Computed values

chlorinated monoclinic HfO2(-111), with 9.2 Cl per nm², reaction Hf(C2H5)3* + Cl* → Hf vacancy + HfCl(C2H5)3(g) at a top Hf atom (originally bonded to 4 O and 3 Cl), 1.31 nm² cell / RPBE//r2SCAN+rVV10 (remark: not checked against measurements; includes the strain of a crowded layer; may include a rearrangement of the surface) / etch product desorption energy -0.47 eV
α-phase AlF3(11-20), reaction Al* + 3 F* → Al vacancy + AlF3(g) at a top Al atom (originally bonded to 5 F), cell area 1.39 nm² / ωB97M-V//r2SCAN+rVV10 (remark: not checked against measurements) / etch product desorption energy 4.06 eV
fluorinated α-Al2O3(0001), with 15.3 F per nm², reaction Al(CH3CN)* + 3 F* → Al vacancy + AlF3(CH3CN)(g) at a top Al atom (originally bonded to 3 O and 3 F), 1.37 nm² cell / r2SCAN+rVV10 (remark: not checked against measurements; a state may be metastable) / etch product desorption energy 2.23 eV
β-ZrF4 (-111) surface, reaction Zr(HCOO)* + 3 F* → Zr vacancy + ZrF3(HCOO)(g) at a top Zr atom (originally bonded to 6 F), cell area 1.80 nm² / r2SCAN+rVV10 (remark: not checked against measurements) / etch product desorption energy 2.90 eV
bare bixbyite In2O3(111), reaction InCl3(THF)* + 3 H* (on O) → In vacancy holding 3 H + InCl3(THF)(g) at a top In atom (originally bonded to 5 O), 1.78 nm² cell / ωB97M-V//r2SCAN+rVV10 (remark: not checked against measurements; a state may be metastable; the last uptake includes an O atom's return to its site) / etch product desorption energy 2.91 eV
fluorinated (-111)-oriented slab of monoclinic HfO2 with 18.3 × 10¹⁴ fluorine atoms per cm², reaction Hf(acac)2* + 2 F* → Hf vacancy + HfF2(acac)2(g) at a top Hf atom (originally bonded to already come out onto the surface, 6.3 Å from its site, and has 6 F), surface: rebuilt, cell area: 1.31 nm² / RPBE//r2SCAN+rVV10 (remark: not checked against measurements; the surface has many rebuilt forms, and lower ones may exist; the surface is metastable, as it has a lower form) / etch product desorption energy 0.50 eV
amorphous form of HfF4, reaction HfCl4* → Hf vacancy + HfCl4(g) at a top Hf atom (originally bonded to 6 F), cell area 1.39 nm² / HSE06-D3(BJ)//r2SCAN+rVV10 (remark: not checked against measurements; a state may be metastable; one site of one small amorphous model) / etch product desorption energy 1.97 eV
β-ZrF4 (100) surface, reaction Zr(CF3COO)3* + F* → Zr vacancy + ZrF(CF3COO)3(g) at a top Zr atom (originally bonded to 6 F), cell area 1.54 nm² / HSE06-D3(BJ)//r2SCAN+rVV10 (remark: not checked against measurements) / etch product desorption energy 4.18 eV